Calculated properties

InAl₂N₃ (R3, #146), neutral nitrogen vacancy (V(N)) (site 4 of 4), 24 atoms/cell; DFT-LDA (remark: doubtful); net spin moment of the cell: 0.000 μB; largest spin moment on one atom: 0.000 μB
Li₄Ca₂MgSi₂N₆ (C2/m, #12), bismuth at the silicon position (Bi(Si)), site fraction 1/4; SCAN; net spin moment of the cell: 1 μB; largest spin moment on one atom: 0.245 μB
Al2PAs (P-4m2), Ge substituting for As, 1 in 8; r²SCAN (remark: doubtful); net spin moment of the cell: 0.329 μB; largest spin moment on one atom: 0.083 μB
CaI₂ (R-3m, #166), selenium at the iodine position (Se(I)), site fraction 1/24; r2SCAN+D3(BJ); net spin moment of the cell: 1 μB